NaBaGaF6 (space group P312), neutral Cu interstitial, 27-atom cell
functional: r²SCAN
total spin magnetic moment of the cell: 1 μ_B
largest atomic spin magnetic moment: 0.462 μ_B

Zn3AuMg4 (space group R-3m, #166), (10-10) surface, 4.0 Å film
functional: r²SCAN
⟨dNN⟩: 2.702 angstrom
slab thickness between the outermost nuclei: 2.901 angstrom
minimum interatomic distance: 2.647 angstrom